bare Ta(110) surface, surface Ta atom (bonded to H and 10 Ta; level with the adsorbate-free surface's top heavy atom; one of 2 alike) beside reacted SiH2Cl2 (split into SiH (on Ta), H (on Ta) and 2 × Cl (on Ta)), coverage 0.81 per nm² by PBEsol ΔSCF on r2SCAN+rVV10 geometries (remark: its lab check passed, but had no case like this; other products may be lower) => Ta 4f7/2 binding energy (referenced to the Fermi level, calibrated to one measured line) 21.84 eV, ΔBE(Ta 4f7/2) vs. the substrate peak 0.27 eV